Simulation summary

We ran BEEF-vdW on a neutral Pb-on-Zr antisite (8-fold site) in Zr5Pb3Sb (P63/mcm) (36-atom cell, from the pure elements) (remark: doubtful: it includes the strain energy of another functional's geometry) and found that its defect formation energy is 2.41 eV.